| Crystal | Case | Functional | Remark | Result |
|---|---|---|---|---|
| CNH2 adsorbate on the Co/Si-terminated CoSi(100) facet | - | rev-vdW-DF2 | this method missed its lab check | ΔE_form with CH4, NH3 and H2 gases as the energy reference 1.61 eV |
| O vacancy in the vicinity of the a-SiO2/a-Al2O3 interface | a-Al2O3, 3.7 Å from interface 1, 3-Al-bonded site, EF at a-Al2O3 VBM, chemical potential from the O2 molecule | HSE06 hybrid DFT | one site in one model; not checked against measurements | formation energy for a defect charge of +1 3.62 eV; formation energy for a defect charge of 0 6.19 eV |